La3Y3In3Mg2Al [Imm2] by DFT-r2SCAN => DOS within ~0.4 eV of EF 0.604 states/eV per atom